Within DFT-HSE06, a silicon vacancy near the interface between SiO<sub>2</sub> and Si<sub>0.75</sub>Ge<sub>0.25</sub>(110) strained to the Si lattice (0.8 Å into the Si0.75Ge0.25 from interface 2, at a site bonded to 1 O + 3 Si) (remark: one site in one model; includes a wider rearrangement of the stack; not converged with the cell's size; this method missed its lab check) is found to have a 0/-1 trap level above the Si<sub>0.75</sub>Ge<sub>0.25</sub> valence band edge of 0.90 eV, a conduction band minimum of Si<sub>0.75</sub>Ge<sub>0.25</sub> minus the (0/-1) charge transition level of -0.01 eV, a defect level (0/-1) above E<sub>V</sub> of a-SiO<sub>2</sub> of 4.77 eV and an E<sub>CBM</sub>(a-SiO<sub>2</sub>) − ε(0/-1) of 2.70 eV.

Co on Si's site near the interface of pseudomorphic Si0.75Ge0.25 on Si(001) (2.1 Å into the Si0.75Ge0.25 from interface 1, at a site bonded to 4 Si) was studied in TASK (remark: one site in one model), where its 0/-1 trap level above the Si<sub>0.75</sub>Ge<sub>0.25</sub> valence band edge equals 0.24 eV and its -1/-2 trap level above the Si<sub>0.75</sub>Ge<sub>0.25</sub> valence band edge equals 0.68 eV.

a V_O–2H complex near the interface of the HfO<sub>2</sub>/SiO<sub>2</sub> stack with Si<sub>0.75</sub>Ge<sub>0.25</sub>(001) strained to Si (1.3 Å into the amorphous SiO2 from interface 1, the upper (001) face of Si0.75Ge0.25 against SiO2) was studied in DFT-HSE06 (remark: one site in one model; one charge is only metastable; this method missed its lab check), where its +2/0 trap level above the Si<sub>0.75</sub>Ge<sub>0.25</sub> valence band edge equals -1.10 eV.